First-principles data

[HSE06] NbO2 (P21/c): calculated E_gap = 1.18 eV [lab value: NbO2 (I41/a): band gap 0.88 eV]
[HSE06] orthorhombic cobalt sesquioxide (Co2O3) (Pbcn, #60): calculated E_gap = 3.58 eV [lab value: Co2O3 (phase not stated): band gap 1.8 eV (approximate value)]